In-Ga-O in the amorphous phase (In:Ga at. ratio 3:1), O atom (bonded to 4 In; to 3 In without the defect; 3.65 Å from the defect) at interstitial H (charge -1; as a hydroxyl; nearest metals Ga at 2.5 Å, In at 2.6 Å, In at 2.9 Å, Ga at 3.0 Å and In at 3.1 Å) by r2SCAN (remark: such values missed their lab check; a learned potential made the glass; metals trap two of the electrons, and in HSE06 such forms are almost never as stable as charge +1) -> quadrupole coupling C_Q of ¹⁷O 4.36 MHz, field-gradient asymmetry η 0.78
amorphous In-Zn oxide (In:Zn = 1:3), metal with the most spin at interstitial H (charge 0; with a neutral H atom or a hole on O) by r2SCAN (remark: a learned potential made the glass; the isotropic part lacks core polarization; such forms are almost never the stable ones; some sites aren't minima in HSE06; most sites ionize in HSE06) -> isotropic ⁶⁷Zn hyperfine coupling (mean over 11 sites where that is Zn) -33.0 MHz, isotropic ⁶⁷Zn hyperfine coupling (lowest of 11 sites where that is Zn) -64.0 MHz, isotropic ⁶⁷Zn hyperfine coupling (highest of 11 sites where that is Zn) 33.0 MHz, scatter (1σ) of the isotropic ⁶⁷Zn hyperfine coupling (over 11 sites where that is Zn) 27 MHz
gaseous InMe3(thf), name: trimethyl(tetrahydrofuran)indium by ωB97M-V//ωB97X-D3(BJ) (remark: not checked against measurements; the ion is at best metastable; a dipole-bound anion wouldn't show in this basis) -> adiabatic electron affinity (the anion is in loosely held pieces) -0.12 eV
Ti(OiPr)4 adsorbed on Ge(100)-(2×1), with one H on each dimer atom, molecular adsorption, coverage 0.39 nm⁻² by r2SCAN+rVV10 -> net Bader charge on the adsorbate -0.04 e, vacuum level shift on adsorption -0.32 eV
zinc monoselenide (space group F-43m, cubic), (111) intrinsic stacking fault by HSE06 on r2SCAN geometries (remark: the same calculation in r2SCAN missed its lab check) -> fault energy 13.2 mJ/m²
α-aluminum(III) oxide (space group R-3c, rhombohedral), selenium substituting for oxygen, net spin moment: 0 μB for charge +2, 1 μB for charge +1 by HISS (remark: one charge is never the lowest (negative U); this method missed its lab check) -> transition level above valence band (+2/+1) 2.99 eV, transition level below conduction band (+2/+1) 6.45 eV
aqueous cleavage of the Ge-Ge bond of GeH3-GeH3 (a cluster model of germanium) by OH⁻, 3 more waters included explicitly, 1 mol dm⁻³ etchant, proceeds directly with no adduct by ωB97M-V/SMD//B3LYP-D4 (remark: this method missed its lab check; ωB97M-V's barriers for Ge and SiGe are far above those from measured etch rates) -> Gibbs energy barrier at 25 °C (largest rise from the reactants or any minimum reached first) 104.8 kJ/mol, log10 of the Eyring rate per bond in s⁻¹ (25 °C, 1 mol/L of etchant) -5.6, log10 of the second-order Eyring rate constant per bond in L mol⁻¹ s⁻¹ (25 °C, dilute limit) -5.6
In-Zn-O in the amorphous phase (In:Zn at. ratio 1:5), Zn atom (bonded to 4 O; 3.63 Å from the defect) at an O vacancy holding one H (charge +1; as H on metal; the missing O was bonded to 1 In and 4 Zn; nearest metals Zn at 1.8 Å, Zn at 2.2 Å, In at 2.2 Å, Zn at 2.6 Å and Zn at 2.7 Å) by LAK on r2SCAN geometries (remark: such values missed their lab check; a learned potential made the glass) -> quadrupole coupling C_Q of ⁶⁷Zn -19.5 MHz
amorphous HfO2 with 6.7 OH groups/nm², Cl atom (in Cl3Hf; bonded to Hf; one of 2 alike) of the adsorbed product of the step O-H* + HfCl4 → O-HfCl3* + HCl, adsorbed at a surface density of 0.84 × 10¹⁴ per cm² by r2SCAN ΔSCF on r2SCAN+rVV10 geometries (remark: not checked against measurements; one small patch, and a learned potential made the glass; the product may have lower forms) -> core-level Cl 2p3/2 binding-energy shift (relative to Cl bonded to Hf in gaseous HfCl4) -3.00 eV, initial-state part of the Cl 2p3/2 shift (relative to Cl bonded to Hf in gaseous HfCl4) -2.15 eV, final-state (screening) part of the Cl 2p3/2 shift (relative to Cl bonded to Hf in gaseous HfCl4) -0.85 eV
AlMe2Cl adsorbed on α-cristobalite SiO2(101) with 4.9 OCH3 per nm², molecular adsorption, coverage 0.61 nm⁻² by r2SCAN+rVV10 (remark: distant slab atoms move, so it may depend on the cell's size; at best metastable, as a reacted form is lower in r2SCAN+rVV10) -> net Bader charge on the adsorbate 0.03 e, vacuum level shift on adsorption 0.84 eV
the gas-phase dissociative ionization e⁻ + Fe(iPr-amd) → Fe⁺ + iPr-amd + 2 e⁻, iPr-amd: N,N'-diisopropylacetamidinato by r2SCAN-D4//ωB97X-D3(BJ) (remark: not checked against measurements; a ground state's spin is unsure) -> thermochemical threshold energy at 0 K 10.83 eV
metallic silver (space group Fm-3m, cubic), free-standing [110] nanowire (d = 1.32 nm), 23 atoms/cell by r2SCAN -> mean change in bond length on relaxing from the ideal cut -0.8 %, largest distance between nuclei across the wire 12.4 Å